Ni11In2Te4 [No. 38]; r2SCAN+rVV10; density ρ 8.60 g/cm^3; energy above the convex hull of competing phases 9 meV atom⁻¹; cohesive energy 4.22 eV/atom; density of states at the Fermi level 0.53 per eV per atom